Simulation summary

We ran ωB97M-V/SMD//B3LYP-D4 on the aqueous cleavage of the Si-N bond of Si(OPO(OH)2)(OH)2-NHSiH3 (a cluster model of nitride in phosphoric acid) by F⁻ with NH4⁺ (extra explicit H2O: 3, etchant: 1 mol/L, preassociated, mechanism: associative) (remark: this method missed its lab check) and found that its Gibbs free energy of association of the separated reactants into the reactant complex at 25 °C is -28.1 kJ mol⁻¹, its ΔG‡(TS1) vs. separated reactants (Si–F formation, 25 °C) is 9.1 kJ mol⁻¹, its ΔG(separated reactants → intermediate adduct) at 25 °C is -49.7 kJ mol⁻¹, its ΔG_TS2 relative to the free reactants (Si-N breaking, T = 25 °C) is -42.1 kJ mol⁻¹ and its ΔG of the product complex vs. separated reactants (25 °C) is -53.8 kJ mol⁻¹.

When an interstitial H atom located within the sheet of suspended monolayer GaSe is calculated with HSE06 (remark: not checked against measurements), the formation energy for charge state q = 0, with H₂ gas as the source is 1.67 eV.

We ran r2SCAN on He bound to the Al vacancy in Al1 Mo3 (space group Pm3̄n, #223) (He in 12-fold Mo coordination) (remark: not checked against measurements) and found that its ZPE-uncorrected E_bind(He_i–vacancy) with attraction taken as positive is 2.69 eV and its vacancy trapping energy of interstitial helium with zero-point correction (positive when trapping is favorable) is 2.72 eV.

When the gas-phase dissociative ionization e⁻ + MoO2H(iPr-amd) → MoO2(iPr-amd)⁺ + H + 2 e⁻ (iPr-amd: N,N'-diisopropylacetamidinato) is calculated with r²SCAN-D4//ωB97X-D3(BJ) (remark: not checked against measurements), the thermodynamic threshold (T = 0 K) is 9.36 eV.

We ran RPBE on r²SCAN geometries on one impact of a neutral 15 eV Ar atom on rearranged amorphous Si₃N₄ with F and NH (incident along the normal, aimed at a point 0.1 Å from the middle of the widest gap between the top atoms, trajectory axis 0.24 Å from H sitting 1.7 Å below the top and 0.37 Å from N sitting 2.5 Å below the top, slab temperature 0 K, at maximum force on the projectile) (remark: not checked against measurements; one trajectory, not a mean; a learned potential made the glass) and found that its potential energy V (zero for the slab at rest with the projectile far away) is 5.75 eV.

We ran LAK on r²SCAN geometries on an O atom (bonded to 3 In and 1 Zn; 3.34 Å from the defect) at interstitial H (charge -1; as a hydroxyl; nearest metals Zn at 2.5 Å, Zn at 2.7 Å, In at 2.8 Å, In at 2.8 Å and In at 2.9 Å) in amorphous In-Zn oxide (In:Zn = 5:1) (remark: such values missed their lab check; a learned potential made the glass; it may ionize in a larger cell; metals trap two of the electrons, and in HSE06 such forms are almost never as stable as charge +1) and found that its oxygen-17 quadrupolar coupling C_Q is 2.24 MHz.

When the gas-phase ion-pair formation e⁻ + Zr(NHMe)(NMe2)3 → Zr(NHMe)(NMe2)2⁺ + NMe2⁻ + e⁻ is calculated with ωB97M-V//ωB97X-D3(BJ) (remark: not checked against measurements), the thermodynamic threshold (T = 0 K) is 8.52 eV.

When Ru substituting for Al at the Al₃Sc(111)/N-terminated WC-type TaN(0001) coincidence interface (interfacial solute density of one atom per 0.87 nm², 1:4 surface cells in coincidence at 0°, TaN side strained by -1.6% and -1.6%) is calculated with RPBE (remark: the same calculation in r2SCAN missed its lab check; an idealized interface, with no sites tried inside the TaN; the conductor would break within itself first; the fracture surfaces are metastable), the change in Griffith work of interfacial separation per solute atom (Rice-Wang, negative if embrittling), solute on the Al₃Sc fracture surface is 0.66 eV.

We ran r²SCAN+rVV10 on r²SCAN geometries on the recoil ejection of F from the surface of fluorine-modified germanium (100) (starting surface: clean, p(2×2) asymmetric dimers, amount added: 15.6 atoms/nm²) (F knocked outward at 0° to the surface normal, no atom higher, 1 F-Ge bond to the substrate, 1.28 nm² supercell at 0 K) (remark: the same calculation in r2SCAN missed its lab check on differences between elements' cohesive energies) and found that its frozen-geometry removal energy E_rem of neutral F is 5.08 eV.

When a boron–sodium defect pair (B(Mg)–Na(Mg)) in Mg1 O1 (space group Fm3̄m, #225) (charge -1, spin 1/2, about Cs symmetry, nucleus: Na with 6 O at 2.17 to 2.23 Å and 1 B at 2.56 Å, part of the defect, 2.56 Å from the atom with the most spin) is calculated with HSE06, the sodium-23 electric quadrupole coupling constant eQV_zz/h is -1.09 MHz, the EFG asymmetry parameter η is 0.22, the spin density integrated over the atom's Voronoi cell is 0.005 electrons and the s contribution to the site's PAW-sphere spin magnetisation is 0.001 electrons.

When carbon substituting for oxygen together with added hydrogen near the amorphous SiO₂/amorphous InGaZnO₄ interface (in the amorphous InGaZnO₄, 2.2 Å away from interface 2) is calculated with TASK (remark: one site in one model; shallow levels aren't counted; the passivant doesn't stay bonded at the defect; includes a wider rearrangement of the stack), the energetically favored charge state with the Fermi level at the top of the valence band of amorphous InGaZnO₄ is 7 e and the stable charge state with the Fermi level at the conduction band minimum of a-InGaZnO₄ is -1 e.

When an aluminum–calcium defect pair (Al(Ga)–Ca(Ga)) in wurtzite GaN (charge +1, spin 1, about C1 symmetry, nucleus: Ga with 4 N at 1.92 to 1.96 Å, 1.96 Å from the atom with the most spin, mean of 2 alike) is calculated with PBEsol on HSE06 geometries, the ⁶⁹Ga quadrupole coupling constant is 13.1 MHz and the spin density integrated over the atom's Voronoi cell is -0.001 electrons.